We ran GGA-PBEsol on TaFe2Ni2Zn (space group Imm2) (1 + 1 superlattice) and found that its mean bond length at the Ni site for 6-fold coordination is 2.341 Å. When Ni2Co2ZrMg (space group Imm2) (superlattice, 1/1 stacking) is calculated with GGA-PBEsol, the mean bond length at the Ni site for 6-fold coordination is 2.395 Å.